According to PBEsol, the band of the Si-O stretch of O bonded to Hf and Si (mixed with the Si-O stretch of OH bonded to Si; one mode per cell) at the reacting site after the step O-Hf(OMe)3* → O-HfH(OMe)2* + H2C=O (earlier: Hf(OMe)4 monomer binds at O-H and loses OMe as MeOH) on α-cristobalite SiO2(101) with 4.9 single silanols per nm² (1.6 nm² cell) (remark: not checked against measurements; another conformer than in r2SCAN+rVV10; the product may have lower forms; rough, from few k-points) has an infrared intensity per cell, sum of the two in-plane polarizations of 220 km/mol.